First-principles data

Task: estimate the rev-vdW-DF2 result for the reaction Ru(CH2CHCHCH2)(PhEt)* → Ru(PhEt)* + CH2CHCHCH2* on Ru(10-11) (PhEt: ethylbenzene).
Answer: Ru-C separation at the saddle point for the dissociating bond 2.69 Å, magnitude of the imaginary vibrational wavenumber at the saddle point, slab kept rigid 31 cm⁻¹ and ΔZPE‡ (forward) 0.01 eV

Q: What does rev-vdW-DF2 give for breakdown of Ru(CO)2 already adsorbed on Al/Ru-terminated RuAl(110) into Ru(CO)* and CO*?
A: The Ru-C separation at the saddle point for the dissociating bond is 3.16 Å, the magnitude of the imaginary vibrational wavenumber at the saddle point, slab kept rigid is 69 cm⁻¹, the net atomic Bader charges summed over the adsorbate in the transition state is -1.57 e and the ΔZPE‡ (forward) is 0.00 eV.